First-principles data

Crystal & Space group & Theory & Volume [Å³ per atom] \\
\hline
orthorhombic Ga3AlP2As2 & #25 & HSE06 & 22 \\